Task: estimate the HSE06 result for the (N$_\text{O}$ + Ga$_\text{Al}$) complex in alpha-alumina (charge +2, spin 1/2, about C1 symmetry, nucleus: Al with 6 O at 1.84 to 2.04 Å, 2.88 Å from the atom with the most spin) (remark: the isotropic part lacks core polarization).
Answer: ²⁷Al principal hyperfine constant A$_{ii}$ (smallest in magnitude) 11.8 MHz, principal ²⁷Al hyperfine coupling of second-largest magnitude 12.5 MHz and principal ²⁷Al hyperfine coupling of largest magnitude 18.6 MHz

Task: estimate the LAK on r2SCAN geometries result for a Ga atom (bonded to 4 O; 3.04 Å from the defect) at interstitial H (charge -1; as H on metal; nearest metals Zn at 1.6 Å, Zn at 1.7 Å, Ga at 2.5 Å, Zn at 2.5 Å and Ga at 3.0 Å) in amorphous mixed oxide of indium, gallium and zinc in the atomic proportions 2:1:3 (remark: such values missed their lab check; a learned potential made the glass; usually not the lowest form at this charge).
Answer: ⁷¹Ga quadrupole coupling constant (C_Q) 19.6 MHz

Q: What does r2SCAN ΔSCF on r2SCAN+rVV10 geometries give for an N atom (bonded to 2 C and Si; one of 2 alike) of intact adsorbed SiH(NMe2)3 on dried non-crystalline SiO$_{2}$ with strained, surface-exposed Si and free OH at an areal density of 1.4 nm⁻² (adsorbed at an areal density of 0.69/nm²) (remark: not checked against measurements; one small patch, and a learned potential made the glass; the surface is metastable, as it has a lower form; at best metastable, as a reacted form is lower)?
A: The N 1s binding energy shift with respect to N bound to 2 C and one Si in gaseous tris(dimethylamino)silane is 0.99 eV, the initial-state contribution to the N 1s core-level shift relative to N bonded to 2 C and Si in gas-phase SiH(NMe2)3 is 1.72 eV and the ΔE$_{FS}$, final-state part of the N 1s CLS referenced to N bound to 2 C and Si in gaseous HSi(NMe2)3 is -0.73 eV.

Task: estimate the RPBE ΔSCF on r2SCAN+rVV10 geometries result for an N atom (bonded to 2 C and Zr, and to Si of the surface; one of 3 alike) of intact adsorbed ZrCp(NMe2)3 on adsorbate-free CoSi$_{2}$(111) cut to expose an intact Si-Co-Si sandwich layer (adsorbed at an areal density of 0.91/nm²) (remark: not checked against measurements; partly dissociated, with a bond stretched by over 18%).
Answer: core-level N 1s binding-energy shift (relative to N bonded to 2 C and Zr in gaseous ZrCp(NMe2)3, a mean over 3 such atoms, after adding the adsorbate-free surface's work function) 1.20 eV